Formula  Case  Method  Remark  Indium-115 quadrupolar coupling C_Q [MHz]  EFG tensor asymmetry
amorphous InGaZnO_x (In/Ga/Zn molar ratio 1/1/2)  In atom (with a share of the trapped electrons; neighbours O at 2.08, 2.26, 2.32 and 2.40 Å; nearest metal Zn at 2.64 Å; 3.47 Å from the defect) at interstitial H (charge -1; as a hydroxyl; nearest metals Zn at 2.3 Å, Zn at 2.4 Å, In at 2.5 Å, Ga at 2.6 Å and Ga at 2.8 Å)  HSE06 on r²SCAN geometries  such values missed their lab check, which had only other elements; a learned potential made the glass; it may ionize in a larger cell; metals trap two of the electrons, and in HSE06 such forms are almost never as stable as charge +1  -435  0.49